With DFT-LDA, we obtain for P substituting for N (next to 3 W and 3 Y) in YWN2 [Pnma] (1 in 16) (remark: doubtful: it includes the strain energy of another functional's geometry) a substitution energy of 3.30 eV.

Calculations on Zn at the Ga position in tetragonal V₂RhGa [I4/mmm, No. 139] (1 in 8) with PET-OMAD-S (machine-learned potential) yield a substitution energy of 0.79 eV.

With r2SCAN meta-GGA, we obtain for Ba at the La position (site 2 of 2) in rhombohedral La₂YScO₆ [R3, No. 146] (1 in 6) a substitution energy of 4.43 eV.

With DFT (PBEsol), we obtain for Ga at the In position in hexagonal Y₆FeIn₂ [P6̄2m, No. 189] (1 in 6) (remark: doubtful: this method may have relaxed the cell to another structure than the given one) a substitution energy of -0.17 eV.